cubic Ir12FeMn3 in Im-3m, cubic | DFT (PBEsol) | heat of formation: -0.1 eV atom⁻¹